Q: What does HSE06-D3(BJ)//r²SCAN+rVV10 with a CCSD(T) cluster correction give for the reaction H2S(g) → SH* + H* (dissociative adsorption) at two bonded surface atoms (bare Si and bare Si) on otherwise H-covered Si(110) (1.25 nm² cell) (remark: r2SCAN+rVV10 missed its lab check on barriers)?
A: The energy barrier measured from the adsorbed state is 0.29 eV, the transition-state energy relative to the separated reactants is -0.52 eV and the reverse reaction barrier is 2.26 eV.

Task: estimate the r²SCAN on r²SCAN+rVV10 geometries result for a vacuum-separated HfO₂ (100) slab containing 8 cation planes and constructed from the cubic structure (space group Fm-3m) (adsorbate-free, no symmetry breaking allowed) (remark: not checked against measurements).
Answer: E_rel of the parent crystal (reference: bulk monoclinic P21/c) 233.2 meV per cation

Task: estimate the transition-state theory on PBEsol with r²SCAN+rVV10's prefactor result for a single germanium atom on the (111) face of iridium (remark: the same calculation in r2SCAN+rVV10 missed its lab check on barriers).
Answer: hop frequency per pathway in the easiest direction at 25 °C 1.2e+09 s⁻¹, hop frequency per pathway in the easiest direction at 100 °C 5.5e+09 s⁻¹, hop frequency per pathway in the easiest direction at 250 °C 3.1e+10 s⁻¹ and hop frequency per pathway in the easiest direction at 400 °C 8.3e+10 s⁻¹

Q: What does PBEsol + harmonic transition-state theory on rescaled r²SCAN geometries and vibrations give for Br migration by the interstitial mechanism in Mo [Im-3m] (remark: not checked against measurements; the small cell strains the interstitial, raising its energy; the small cell strains the saddle, raising its energy; rough, as the barrier is comparable to kT; most of the impurity would be trapped at vacancies, so a measured diffusivity would be lower)?
A: The log10 of the diffusion coefficient in m²/s at 100 °C is -8.6, the log10 of the diffusion coefficient in m²/s at 400 °C is -8.3, the log10 of the diffusion coefficient in m²/s at 800 °C is -8.2, the apparent activation energy of the diffusion coefficient at 400 °C is 0.05 eV and the common logarithm of the diffusion frequency factor D₀ in m²/s at 400 °C is -8.0.